Simulation summary

Crystal	Symmetry	Case	Functional	Remark	Result
C7H5IO2	#4	at 1.5 GPa	LDA	doubtful	hole effective mass m_h* harmonically averaged over directions 1.420 m_0
C3H12AlN	#160	-	HSE06+D3(BJ)	-	calculated lowest direct band-gap energy E_dir 6.796 eV
Ti3Te	#223	-	PBEsol	-	V/N 16.9 Å³/atom
Nb2RhCu3Al2	P3m1	-	PBEsol	-	V/N 14.4 Å³/atom
KRbSn2O3	#166	-	DD-PBE0	-	calculated band-gap energy 2.06 eV
CaSb	#194	+3% biaxial strain in the (0001) plane	PBEsol	doubtful: the k-mesh, or the interpolation on it, may be too coarse	strain energy per atom 15.50 meV per atom; ⟨σ_∥⟩ (tension positive) 2.457 GPa
C4H9N7	#11	at 4 GPa	HSEsol	-	calculated lowest direct band-gap energy E_dir 6.107 eV
Hf4BP3	#221	-	AM05	-	density of states N(E) averaged over approximately E_F ± 0.2 eV 0.331 states/eV per atom; G_VRH 97.84 GPa; Young's modulus E in the Hill approximation 245.7 GPa; c11 416.2 GPa; c12 43.44 GPa; c44 61.63 GPa
CdHg2Te3	#36	-	OFR2	doubtful: it includes the strain energy of another functional's geometry	formation energy -0.26 eV/atom
PbIn2SnO6	#148	-	SevenNet-0 (machine-learned potential)	-	bulk modulus B_0 82 GPa
CdHfF6	#148	-	RPA@r2SCAN	doubtful: it includes the strain energy of another functional's geometry	formation energy -3.33 eV/atom
Ge2SSeTe2	P2	on the lattice of Sn2SSeTe2	r2SCAN	-	median optical excitation energy 2.062 eV